First-principles data

wurtzite aluminium nitride [P6$_{3}$mc, hexagonal], Co dopant on an Al site, charge -2, spin 1, about C1 symmetry, nucleus: Al with 4 N at 1.81 to 1.92 Å, 3.15 Å from the atom with the most spin; HSE (remark: the isotropic part lacks core polarization); a$_{iso}$(²⁷Al): 3.57 MHz; axial part b of the aluminum-27 hyperfine interaction (A∥ = A$_{iso}$ + 2b): 0.65 MHz